Simulation summary

a study of an altermagnet's splitting in HSE06 (with r2SCAN+U's k-mesh correction) run on tetragonal Cr3W2O10 (No. 102) (remark: from a coarse k-mesh) finished: mean altermagnetic splitting in HSE06 = 0.237 eV
r2SCAN run on Nb3V2Mn7 (R3m) finished: density = 7.55 g/cm³, cohesive energy = 4.30 eV/atom, states at Fermi level = 0.46 per eV per atom
r2SCAN run on monoclinic Rb3AsTeSeS2 (No. 14) finished: electronic permittivity by r2SCAN = 3.47
r2SCAN run on orthorhombic CuGa2Si2N5 (No. 60) finished: net moment = 0.00 μB per atom